When iodine trapped by the aluminum vacancy in cubic AlOs (Pm-3m) (I next to 8 Os and 6 Al) is calculated with r²SCAN+rVV10 on rescaled r²SCAN geometries (remark: not checked against measurements; the lowest interstitial has a host atom off its site, which may take a high barrier to reach; the small cell strains the interstitial, raising its energy; the lone vacancy reconstructs, with one Os atom moved from its own site to a site of Al), the vacancy trapping energy of interstitial iodine neglecting zero-point energy (positive when trapping is favorable) is 8.94 eV and the E_b(I–vacancy) for interstitial I (positive = bound, incl. r²SCAN ZPE) is 8.94 eV.
We ran DFT-r2SCAN on iodine trapped by the titanium vacancy in tetragonal AlTiN2 (I41/amd) (I next to 6 N and 3 Ti, one Al atom moved from its own site to a site of Ti) (remark: not checked against measurements; the small cell strains the interstitial, raising its energy; the lone vacancy reconstructs, with one Al atom moved from its own site to a site of Ti) and found that its vacancy trapping energy of interstitial iodine neglecting zero-point energy (positive when trapping is favorable) is 4.11 eV and its binding energy E_b between the vacancy and the I interstitial (zero-point vibrations included, positive if binding is favourable) is 4.11 eV.